Computed values

orthorhombic B2CoMn (Pmn2_1), +1.2% uniaxial strain along [001]
functional: DFT-PBE
longest B–X distance (X = first-shell neighbor): 1.820 Å
mean lateral strain ε_lat: -0.351 %

tetragonal BiLiPd2 (P4/mmm), P4/mmm order with 67% unlike pairs
functional: DFT-PBEsol
atomic volume: 16.7 Å3/atom

L12 Co3Pt, at 10 GPa
functional: EAM (force field)
lowest ω_opt(Γ) (< 0 if imaginary): 160.2 cm-1

monoclinic MoSi4W (C2/m)
functional: PET-MAD-S 1.6 (machine-learned potential)
atomic volume: 13.3 Å3/atom

monoclinic Al12As9P2Sb (Pm), +2.4% biaxial strain in the (010) plane
functional: DFT-PBE
longest P–X distance (X = first-shell neighbor): 2.453 Å
out-of-plane strain ε⊥ for the (010) orientation: -1.247 %

orthorhombic GeSi (Ama2), -2% uniaxial strain along [010]
functional: HSE06@PBE
remark: doubtful: the step to a band edge, which was taken from another method's bands, may not hold here
calculated direct gap Eg,dir: 0.780 eV

tetragonal Br5LiNa4 (I4/mmm)
functional: DFT-PBE
K0: 20 GPa

tetragonal B2NbTi (P4/mmm), on the lattice of TiNbC2
functional: DFT (LDA)
calculated band-gap energy: 0.00 eV

rhombohedral HgP2Rb4 (R-3m)
functional: PBE0@PBE
calculated direct gap Eg,dir: 2.276 eV

PbMgSeTe (R3m)
functional: DFT-PBE
K0: 45 GPa

monoclinic GeNiRuSi (P2_1/m), +4.5% biaxial strain in the (010) plane, other dimensions held
functional: DFT-PBE
mean density of states in a window of roughly ±0.2 eV centred on EF: 0.415 states/eV per atom
energy relative to the unstrained structure: 64.55 meV atom⁻¹
⟨σ∥⟩ (tension positive): 14.84 GPa

HfTiGe2O8 (Immm)
functional: DFT-r2SCAN
lowest ω_opt(Γ) (< 0 if imaginary): 79.98 cm-1